Calculated properties

bare TiN(100) surface, reaction [C4H7O]* + Ru(dmbd)(CO)3 → [C4H7O]Ru(dmbd)(CO)2* + CO (Ru(dmbd)(CO)3 = tricarbonyl(2,3-dimethylbutadiene)ruthenium) at a full inhibitor layer of butanal (bound by butanal → C4H7O* + ½ H2; 5.6 per nm²), 1.78 nm² periodic slab, gas held at 10 Pa by transition-state theory on r²SCAN+rVV10 (remark: not checked against measurements; a spectator ligand has slipped on or left its metal; with estimated vibrations) -> Arrhenius activation energy referenced to the adsorbed state at 250 °C 2.97 eV, log10 of the attempt frequency for reaction from the adsorbed state in s⁻¹ at 250 °C 11.1, log10 of the rate constant from the adsorbed state in s⁻¹ at 250 °C -17.5, log10 of the rate constant of the reverse reaction in s⁻¹ at 250 °C 12.7, decadic logarithm of the reaction probability per incident molecule at 250 °C -31.2
amorphous Al2O3 film surface with an areal OH density of 7.2/nm², reaction O-H* + GaMe3 → O-GaMe2* + CH4 (GaMe3 = trimethylgallium), 1.11 nm² periodic slab, gas held at 10 Pa by transition-state theory on rev-vdW-DF2//r²SCAN+rVV10 (remark: this method missed its lab check on sticking probabilities; includes a surface proton's move; one patch of a glass that a learned potential made; the slab has a lower form) -> Arrhenius activation energy referenced to the adsorbed state at 250 °C 0.28 eV, log10 of the rate constant from the adsorbed state in s⁻¹ at 250 °C 10.2
hydroxylated (-111) surface of monoclinic ZrO2, with 4.5 bridging OH groups per nm², reaction O-H* + Ru(EtCp)2 → O-Ru(EtCp)* + EtCpH (Ru(EtCp)2 = bis(ethylcyclopentadienyl)ruthenium) at a full inhibitor layer of 3-hexyne (bound by hexyne + H* → C6H11*; 3.0 per nm²), less one molecule per cell,, 1.33 nm² periodic slab, gas held at 10 Pa by transition-state theory on HSE06-D3(BJ)//r²SCAN+rVV10 (remark: not checked against measurements; the reference layer relaxed to a lower form; with estimated vibrations) -> Arrhenius activation energy referenced to the adsorbed state at 250 °C 2.17 eV, log10 of the rate constant from the adsorbed state in s⁻¹ at 250 °C -8.4, log10 of the rate constant of the reverse reaction in s⁻¹ at 250 °C 12.7, −kB d ln k_des/d(1/T) of the gaseous product at 250 °C 0.91 eV, log10 of the first-order rate constant for desorption of the gaseous product in s⁻¹ at 250 °C 11.2, decadic logarithm of the reaction probability per incident molecule at 250 °C -21.5
methylated amorphous SiO2 (a model of SiOCH), with 2.8 Si-CH3 and 1.4 OH per nm², reaction OH* + toluidine → C7H8N* + H2O (toluidine = p-toluidine), 1.45 nm² cell, gas at 10 Pa by transition-state theory on optB88-vdW//r²SCAN+rVV10 (remark: r2SCAN+rVV10 missed its lab check on sticking probabilities; one patch of a glass that a learned potential made; the slab may have a lower form) -> Arrhenius activation energy referenced to the adsorbed state at 250 °C 1.91 eV, log10 of the rate constant from the adsorbed state in s⁻¹ at 250 °C -6.4, log10 of the rate constant of the reverse reaction in s⁻¹ at 250 °C 0.8, decadic logarithm of the reaction probability per incident molecule at 250 °C -13.5
clean Cu(111), reaction Ru(tmm)(CO)3 → Ru(tmm)(CO)2* + CO* (Ru(tmm)(CO)3 = tricarbonyl(trimethylenemethane)ruthenium) at a full inhibitor layer of hexafluoroacetylacetone (enol) (bound by Hhfac → C5HO2F6* + ½ H2; 2.7 per nm²), 1.48 nm² periodic slab, gas held at 10 Pa by transition-state theory on r²SCAN+rVV10 (remark: not checked against measurements; a higher saddle may lie on the way; from a constrained structure, not a true saddle; the inhibitors move aside, over an unknown barrier; with estimated vibrations) -> Arrhenius activation energy referenced to the adsorbed state at 250 °C 1.90 eV, log10 of the attempt frequency for reaction from the adsorbed state in s⁻¹ at 250 °C 13.0, log10 of the rate constant from the adsorbed state in s⁻¹ at 250 °C -5.3, log10(r_fwd / s⁻¹) per site at 250 °C, reverse reaction neglected -15.3
amorphous Si3N4 with surface densities of 4.3 NH2 and 4.3 NH per nm², reaction N-H* + HfCp(NMe2)3 → N-Hf(C5H5)(NMe2)2* + HNMe2 (HfCp(NMe2)3 = (cyclopentadienyl)tris(dimethylamido)hafnium) at a full inhibitor layer of butanoic acid (bound by nPrCOOH + NH2* → C4H7O2* + NH3; 4.3 per nm²), 1.16 nm² periodic slab, gas held at 10 Pa by transition-state theory on rev-vdW-DF2//r²SCAN+rVV10 (remark: not checked against measurements; from a constrained structure, not a true saddle; its edge-sharing tetrahedra may be unusually reactive; one patch of a glass that a learned potential made; the slab has a lower form; with estimated vibrations) -> Arrhenius activation energy referenced to the adsorbed state at 250 °C 5.78 eV, log10 of the rate constant from the adsorbed state in s⁻¹ at 250 °C -44.7, decadic logarithm of the reaction probability per incident molecule at 250 °C -57.4
clean W(110), reaction [C5H7O2]* + Mo(NtBu)2(NMe2)2 → NMe2* + [C5H7O2]Mo(NtBu)2(NMe2)* (Mo(NtBu)2(NMe2)2 = bis(tert-butylimido)bis(dimethylamido)molybdenum) at a full inhibitor layer of acetylacetone (enol) (bound by Hacac → C5H7O2* + ½ H2; 2.7 per nm²), 1.48 nm² periodic slab, gas held at 10 Pa by transition-state theory on optB88-vdW//r²SCAN+rVV10 (remark: not checked against measurements; a higher saddle may lie on the way; with estimated vibrations) -> Arrhenius activation energy referenced to the adsorbed state at 250 °C 3.78 eV, log10 of the rate constant from the adsorbed state in s⁻¹ at 250 °C -27.1, log10 of the rate constant of the reverse reaction in s⁻¹ at 250 °C 1.9, log10(r_fwd / s⁻¹) per site at 250 °C, reverse reaction neglected -33.5
native cobalt oxide, modelled as wurtzite CoO(0001) with 5.7 bridging OH/nm², reaction [C6H6N]* + Hf(NMe2)4 → NMe2* + [C6H6N]Hf(NMe2)3 (Hf(NMe2)4 = tetrakis(dimethylamido)hafnium) at a full inhibitor layer of aniline (bound by aniline + OH* → C6H6N* + H2O; 3.6 per nm²), less one molecule per cell,, 1.40 nm² periodic slab, gas held at 10 Pa by transition-state theory on optB88-vdW//r²SCAN+rVV10 (remark: not checked against measurements; a higher saddle may lie on the way; from a constrained structure, not a true saddle; the products lie above the transition state; the top may be a constrained point on the way into the layer; this method nearly closes the oxide's gap; with estimated vibrations) -> Arrhenius activation energy referenced to the adsorbed state at 250 °C 0.67 eV, log10 of the rate constant from the adsorbed state in s⁻¹ at 250 °C 5.6, decadic logarithm of the reaction probability per incident molecule at 250 °C -3.9